Calculations on orthorhombic VIr(100) surface (d_slab = 8.6 Å) with hybrid DFT (HSE06) yield a work function φ of 4.68 eV.
With DFT (PBEsol), we obtain for the (001) surface of HfGe (Fm-3m) (21.5 Å film) a D(E) averaged from about 0.2 eV below to about 0.2 eV above EF of 0.216 states/eV per atom.
With DFT (r2SCAN), we obtain for TlFeBr3 (Pnma) an E_f of -0.95 eV atom⁻¹.
With GAM, we obtain for Si substituting for Ga in Ba2Pt5Ga4 (Fmmm) (1 in 12) (remark: doubtful: it includes the strain energy of another functional's geometry) a substitution energy E_sub of -0.14 eV.
With OFR2, we obtain for In incorporated on the Al sublattice (InAl) in Al2 Rh1 Zr1 (P4/mmm) (site fraction 1/16) a D(E) averaged from about 0.4 eV below to about 0.4 eV above EF of 0.576 states/eV per atom.
With DFT (r2SCAN), we obtain for Cu substituting for Zn in NaLiZnO2 (P3m1) (1 in 9) a net spin magnetic moment per cell of 1 Bohr magnetons and a largest on-site spin moment of 0.615 Bohr magnetons.
Calculations on beta-magnesium silver antimonide with OFR2 yield a D(E) averaged from about 0.4 eV below to about 0.4 eV above EF of 0.160 states/eV per atom.
Calculations on B2 Co1 Cr2(101) surface (P4/mbm) (d_slab = 6.5 Å) with DFT (r2SCAN) yield a D(E) averaged from about 0.2 eV below to about 0.2 eV above EF of 0.571 states/eV per atom, a spin polarisation of the electronic states near the Fermi level of 39.77 % and a largest on-site spin moment of 3.113 Bohr magnetons.
Calculations on Co1 Ga4 Sc5(110) surface (P4/mmm) (d_slab = 4.5 Å) with hybrid DFT (HSE06) (remark: doubtful: it includes the strain energy of another functional's geometry) yield an E_surf of 1.40 J/m^2.
Calculations on a neutral vacancy on the Ba sublattice (VBa) (site 1 of 3) in Ba3 Co1 Mn2 O9 (R3m) (30 atoms/cell) with DFT (r2SCAN) yield an average nearest-neighbor outward relaxation at the defect site of 0.023 Å and a displacement d_max of the most displaced host atom of 0.144 Å.
With hybrid DFT (HSE06), we obtain for Pt substituting for Ir in La2MnIr3 (R-3m) (1 in 12) a D(E) averaged from about 0.4 eV below to about 0.4 eV above EF of 0.491 states/eV per atom, a spin polarisation of the electronic states near the Fermi level of 4.21 %, a net spin magnetic moment per cell of 16.31 Bohr magnetons and a largest on-site spin moment of 4.181 Bohr magnetons.
Calculations on Co2 Cu1 Ti2 (P4/mbm) with hybrid DFT (HSE06) yield a D(E) averaged from about 0.4 eV below to about 0.4 eV above EF of 0.455 states/eV per atom.
Calculations on RhBiS (P213) with SCAN+rVV10 yield a photon energy at which the absorption coefficient reaches 10 μm⁻¹ of 1.225 eV, a spectral reflectance at 589 nm of 51.60 %, a refractive index n (λ = 589 nm) of 4.065, an extinction coefficient at 589 nm of 2.818, a refractive index n (λ = 193 nm) of 1.219 and an extinction coefficient at 193 nm of 1.749.
Calculations on the (110) surface of Co8Al (I4/mmm) (10.5 Å film) with PBEsol+DMFT yield a highest long-lived on-site d-electron moment in the paramagnetic (PM) phase of 1.475 Bohr magnetons, a largest instantaneous d-shell magnetic moment of 1.800 Bohr magnetons and a quasiparticle mass renormalisation of 3.697.
With WC, we obtain for Mg6 S5 Se1(010) surface (C2/m) (d_slab = 16.6 Å) an ionization potential (IP) of 5.02 eV.
Calculations on Hg2Zn3Se5 (Imm2) with hybrid DFT (HSE06) yield a unit-cell edge length a of 4.148 Å, a b of 20.78 Å, a unit-cell edge length c of 5.911 Å, a ρ of 6.468 g cm⁻³, an average nearest-neighbor distance of 2.510 Å and a minimum nearest-neighbour distance of 2.469 Å.